Relaxed structures from a DFT study of H2 adsorbed on Ru/Si-terminated CsCl-type RuSi(110) precovered with 14.4 Si per nm²

They can include metastable forms and reference structures, such as a clean host or a free molecule. Learned potentials proposed many of the starting structures, and made any amorphous part.

A slab (H2Ru32Si46), relaxed in rev-vdW-DF2 with the first 32 atoms held:
80
Lattice="10.1525 0 0 -3.3842 9.5719 0 0 0 25" pbc="T T F"
Ru 0.846 1.196 6
Si 3.384 1.196 6
Ru 5.922 1.196 6
Si 8.46 1.196 6
Si 0 3.59 6
Ru 2.538 3.59 6
Si 5.076 3.59 6
Ru 7.614 3.59 6
Ru -0.846 5.982 6
Si 1.692 5.982 6
Ru 4.23 5.982 6
Si 6.768 5.982 6
Si -1.692 8.375 6
Ru 0.846 8.375 6
Si 3.384 8.375 6
Ru 5.922 8.375 6
Si 0 0 8.072
Ru 2.538 0 8.072
Si 5.076 0 8.072
Ru 7.614 0 8.072
Ru -0.846 2.393 8.072
Si 1.692 2.393 8.072
Ru 4.23 2.393 8.072
Si 6.768 2.393 8.072
Si -1.692 4.786 8.072
Ru 0.846 4.786 8.072
Si 3.384 4.786 8.072
Ru 5.922 4.786 8.072
Ru -2.538 7.179 8.072
Si 0 7.179 8.072
Ru 2.538 7.179 8.072
Si 5.076 7.179 8.072
Si 3.411 1.227 10.134
Ru 2.536 3.591 10.142
Si 5.086 3.613 10.133
Ru 7.606 3.584 10.124
Si 6.796 6.014 10.134
Si -1.683 8.399 10.133
Ru 0.837 8.371 10.124
Ru 5.92 8.377 10.141
Ru 0.846 1.192 10.152
Ru 5.913 1.188 10.153
Si 8.437 1.15 10.169
Si -0.023 3.545 10.165
Si 1.669 5.936 10.168
Ru -0.855 5.974 10.153
Ru 4.23 5.978 10.151
Si 3.361 8.331 10.165
Si 6.729 2.433 12.129
Si -0.04 7.219 12.129
Si 0.03 0.016 12.234
Ru 2.615 0.114 12.207
Ru 9.145 2.258 12.216
Si 1.714 2.364 12.168
Ru 4.295 2.518 12.23
Ru 0.759 4.609 12.23
Si -1.671 4.742 12.173
Si 3.415 4.803 12.233
Ru 5.999 4.9 12.205
Ru 2.376 7.044 12.215
Si 5.097 7.15 12.168
Ru -2.474 7.303 12.229
Ru 4.143 9.395 12.23
Si 1.713 9.528 12.174
Si 3.985 0.91 14.289
Si 7.369 5.695 14.286
Si 7.695 1.977 14.382
Si 1.099 3.149 14.434
Si 6.006 3.723 14.405
Si 0.927 6.762 14.382
Si 4.483 7.935 14.435
Si -0.761 8.509 14.407
Si 6.295 0.099 14.462
Si -0.218 1.192 14.463
Si 3.621 3.358 14.526
Si -0.474 4.885 14.462
Si 3.166 5.979 14.461
Si 7.005 8.143 14.525
H 5.611 6.051 17.314
H 5.19 6.154 17.929

A slab (H2Ru32Si46), relaxed in rev-vdW-DF2 with the first 32 atoms held:
80
Lattice="10.1525 0 0 -3.3842 9.5719 0 0 0 25" pbc="T T F"
Ru 0.846 1.196 6
Si 3.384 1.196 6
Ru 5.922 1.196 6
Si 8.46 1.196 6
Si 0 3.59 6
Ru 2.538 3.59 6
Si 5.076 3.59 6
Ru 7.614 3.59 6
Ru -0.846 5.982 6
Si 1.692 5.982 6
Ru 4.23 5.982 6
Si 6.768 5.982 6
Si -1.692 8.375 6
Ru 0.846 8.375 6
Si 3.384 8.375 6
Ru 5.922 8.375 6
Si 0 0 8.072
Ru 2.538 0 8.072
Si 5.076 0 8.072
Ru 7.614 0 8.072
Ru -0.846 2.393 8.072
Si 1.692 2.393 8.072
Ru 4.23 2.393 8.072
Si 6.768 2.393 8.072
Si -1.692 4.786 8.072
Ru 0.846 4.786 8.072
Si 3.384 4.786 8.072
Ru 5.922 4.786 8.072
Ru -2.538 7.179 8.072
Si 0 7.179 8.072
Ru 2.538 7.179 8.072
Si 5.076 7.179 8.072
Si 3.411 1.227 10.134
Ru 2.536 3.591 10.142
Si 5.086 3.613 10.133
Ru 7.606 3.584 10.124
Si 6.795 6.013 10.133
Si -1.683 8.399 10.133
Ru 0.837 8.371 10.124
Ru 5.92 8.377 10.142
Ru 0.846 1.192 10.152
Ru 5.913 1.188 10.153
Si 8.438 1.15 10.169
Si -0.023 3.545 10.166
Si 1.669 5.936 10.168
Ru -0.855 5.974 10.153
Ru 4.23 5.978 10.151
Si 3.361 8.331 10.165
Si 6.729 2.432 12.129
Si -0.04 7.218 12.128
Si 0.03 0.016 12.234
Ru 2.614 0.114 12.207
Ru 9.144 2.258 12.216
Si 1.714 2.364 12.168
Ru 4.295 2.517 12.23
Ru 0.759 4.61 12.23
Si -1.671 4.742 12.173
Si 3.415 4.802 12.234
Ru 5.999 4.9 12.205
Ru 2.376 7.044 12.215
Si 5.097 7.15 12.168
Ru -2.474 7.303 12.229
Ru 4.143 9.395 12.23
Si 1.713 9.528 12.174
Si 3.983 0.907 14.289
Si 7.367 5.693 14.286
Si 7.695 1.975 14.382
Si 1.097 3.148 14.434
Si 6.005 3.72 14.403
Si 0.926 6.759 14.381
Si 4.481 7.934 14.434
Si -0.763 8.506 14.405
Si 6.293 0.098 14.462
Si -0.219 1.191 14.464
Si 3.62 3.354 14.527
Si -0.476 4.883 14.462
Si 3.165 5.977 14.462
Si 7.004 8.14 14.525
H 5.604 6.096 17.321
H 5.161 6.203 17.92

A slab (H2Ru32Si46), relaxed in rev-vdW-DF2 with the first 32 atoms held:
80
Lattice="10.1525 0 0 -3.3842 9.5719 0 0 0 25" pbc="T T F"
Ru 0.846 1.196 6
Si 3.384 1.196 6
Ru 5.922 1.196 6
Si 8.46 1.196 6
Si 0 3.59 6
Ru 2.538 3.59 6
Si 5.076 3.59 6
Ru 7.614 3.59 6
Ru -0.846 5.982 6
Si 1.692 5.982 6
Ru 4.23 5.982 6
Si 6.768 5.982 6
Si -1.692 8.375 6
Ru 0.846 8.375 6
Si 3.384 8.375 6
Ru 5.922 8.375 6
Si 0 0 8.072
Ru 2.538 0 8.072
Si 5.076 0 8.072
Ru 7.614 0 8.072
Ru -0.846 2.393 8.072
Si 1.692 2.393 8.072
Ru 4.23 2.393 8.072
Si 6.768 2.393 8.072
Si -1.692 4.786 8.072
Ru 0.846 4.786 8.072
Si 3.384 4.786 8.072
Ru 5.922 4.786 8.072
Ru -2.538 7.179 8.072
Si 0 7.179 8.072
Ru 2.538 7.179 8.072
Si 5.076 7.179 8.072
Si 3.411 1.227 10.133
Ru 2.536 3.591 10.142
Si 5.085 3.613 10.133
Ru 7.606 3.585 10.124
Si 6.795 6.013 10.134
Si -1.683 8.399 10.133
Ru 0.838 8.37 10.124
Ru 5.92 8.377 10.142
Ru 0.846 1.192 10.151
Ru 5.913 1.188 10.153
Si 8.437 1.15 10.168
Si -0.023 3.545 10.165
Si 1.669 5.936 10.169
Ru -0.855 5.974 10.153
Ru 4.23 5.978 10.152
Si 3.361 8.331 10.165
Si 6.729 2.432 12.128
Si -0.039 7.218 12.128
Si 0.031 0.017 12.234
Ru 2.615 0.114 12.205
Ru 9.144 2.258 12.215
Si 1.714 2.364 12.168
Ru 4.294 2.517 12.229
Ru 0.759 4.609 12.231
Si -1.671 4.742 12.174
Si 3.414 4.802 12.234
Ru 5.999 4.9 12.207
Ru 2.376 7.044 12.216
Si 5.098 7.15 12.168
Ru -2.474 7.303 12.23
Ru 4.143 9.396 12.23
Si 1.713 9.528 12.173
Si 3.982 0.906 14.286
Si 7.367 5.693 14.289
Si 7.694 1.972 14.38
Si 1.097 3.147 14.434
Si 6.005 3.719 14.405
Si 0.926 6.759 14.381
Si 4.481 7.933 14.434
Si -0.764 8.505 14.403
Si 6.292 0.096 14.462
Si -0.22 1.19 14.462
Si 3.619 3.353 14.525
Si -0.476 4.883 14.462
Si 3.165 5.976 14.464
Si 7.003 8.14 14.527
H 2.224 1.275 17.326
H 1.812 1.359 17.95

A slab (H2Ru32Si46), relaxed in rev-vdW-DF2 with the first 32 atoms held:
80
Lattice="10.1525 0 0 -3.3842 9.5719 0 0 0 25" pbc="T T F"
Ru 0.846 1.196 6
Si 3.384 1.196 6
Ru 5.922 1.196 6
Si 8.46 1.196 6
Si 0 3.59 6
Ru 2.538 3.59 6
Si 5.076 3.59 6
Ru 7.614 3.59 6
Ru -0.846 5.982 6
Si 1.692 5.982 6
Ru 4.23 5.982 6
Si 6.768 5.982 6
Si -1.692 8.375 6
Ru 0.846 8.375 6
Si 3.384 8.375 6
Ru 5.922 8.375 6
Si 0 0 8.072
Ru 2.538 0 8.072
Si 5.076 0 8.072
Ru 7.614 0 8.072
Ru -0.846 2.393 8.072
Si 1.692 2.393 8.072
Ru 4.23 2.393 8.072
Si 6.768 2.393 8.072
Si -1.692 4.786 8.072
Ru 0.846 4.786 8.072
Si 3.384 4.786 8.072
Ru 5.922 4.786 8.072
Ru -2.538 7.179 8.072
Si 0 7.179 8.072
Ru 2.538 7.179 8.072
Si 5.076 7.179 8.072
Si 3.411 1.227 10.134
Ru 2.536 3.591 10.142
Si 5.085 3.613 10.133
Ru 7.606 3.585 10.124
Si 6.795 6.013 10.134
Si -1.683 8.399 10.133
Ru 0.838 8.371 10.124
Ru 5.92 8.377 10.142
Ru 0.847 1.191 10.152
Ru 5.913 1.188 10.153
Si 8.438 1.15 10.168
Si -0.023 3.545 10.165
Si 1.669 5.936 10.169
Ru -0.855 5.974 10.153
Ru 4.23 5.978 10.152
Si 3.361 8.331 10.166
Si 6.729 2.432 12.128
Si -0.039 7.218 12.129
Si 0.03 0.016 12.234
Ru 2.615 0.114 12.207
Ru 9.145 2.258 12.214
Si 1.714 2.364 12.168
Ru 4.295 2.517 12.23
Ru 0.759 4.609 12.229
Si -1.671 4.742 12.172
Si 3.414 4.802 12.234
Ru 5.998 4.9 12.205
Ru 2.376 7.044 12.216
Si 5.098 7.15 12.168
Ru -2.474 7.303 12.23
Ru 4.143 9.396 12.231
Si 1.713 9.528 12.174
Si 3.983 0.907 14.289
Si 7.367 5.692 14.287
Si 7.694 1.974 14.38
Si 1.097 3.148 14.434
Si 6.005 3.72 14.403
Si 0.926 6.76 14.382
Si 4.481 7.934 14.434
Si -0.763 8.506 14.406
Si 6.293 0.098 14.462
Si -0.22 1.191 14.463
Si 3.619 3.354 14.526
Si -0.475 4.883 14.461
Si 3.165 5.976 14.463
Si 7.004 8.14 14.526
H 7.755 4.161 17.372
H 8.05 3.911 18.017

A slab (H2Ru32Si46), relaxed in rev-vdW-DF2 with the first 32 atoms held:
80
Lattice="10.1525 0 0 -3.3842 9.5719 0 0 0 25" pbc="T T F"
Ru 0.846 1.196 6
Si 3.384 1.196 6
Ru 5.922 1.196 6
Si 8.46 1.196 6
Si 0 3.59 6
Ru 2.538 3.59 6
Si 5.076 3.59 6
Ru 7.614 3.59 6
Ru -0.846 5.982 6
Si 1.692 5.982 6
Ru 4.23 5.982 6
Si 6.768 5.982 6
Si -1.692 8.375 6
Ru 0.846 8.375 6
Si 3.384 8.375 6
Ru 5.922 8.375 6
Si 0 0 8.072
Ru 2.538 0 8.072
Si 5.076 0 8.072
Ru 7.614 0 8.072
Ru -0.846 2.393 8.072
Si 1.692 2.393 8.072
Ru 4.23 2.393 8.072
Si 6.768 2.393 8.072
Si -1.692 4.786 8.072
Ru 0.846 4.786 8.072
Si 3.384 4.786 8.072
Ru 5.922 4.786 8.072
Ru -2.538 7.179 8.072
Si 0 7.179 8.072
Ru 2.538 7.179 8.072
Si 5.076 7.179 8.072
Si 3.411 1.227 10.134
Ru 2.536 3.591 10.14
Si 5.086 3.613 10.133
Ru 7.606 3.585 10.124
Si 6.795 6.013 10.134
Si -1.683 8.399 10.133
Ru 0.838 8.37 10.124
Ru 5.92 8.377 10.141
Ru 0.846 1.192 10.152
Ru 5.913 1.188 10.153
Si 8.437 1.15 10.169
Si -0.023 3.545 10.165
Si 1.668 5.936 10.169
Ru -0.856 5.974 10.153
Ru 4.23 5.978 10.152
Si 3.361 8.331 10.165
Si 6.729 2.433 12.13
Si -0.04 7.218 12.13
Si 0.03 0.017 12.234
Ru 2.615 0.114 12.206
Ru 9.144 2.258 12.216
Si 1.714 2.364 12.168
Ru 4.294 2.517 12.228
Ru 0.759 4.609 12.228
Si -1.671 4.742 12.173
Si 3.413 4.802 12.232
Ru 5.999 4.9 12.207
Ru 2.376 7.044 12.216
Si 5.098 7.15 12.168
Ru -2.474 7.304 12.23
Ru 4.144 9.395 12.23
Si 1.713 9.528 12.173
Si 3.986 0.911 14.288
Si 7.372 5.696 14.289
Si 7.696 1.978 14.383
Si 1.101 3.151 14.434
Si 6.009 3.726 14.409
Si 0.929 6.766 14.383
Si 4.485 7.937 14.435
Si -0.76 8.511 14.407
Si 6.295 0.1 14.462
Si -0.217 1.194 14.463
Si 3.623 3.359 14.523
Si -0.471 4.887 14.46
Si 3.168 5.979 14.461
Si 7.007 8.144 14.525
H 2.27 4.832 17.513
H 2.391 4.389 18.109
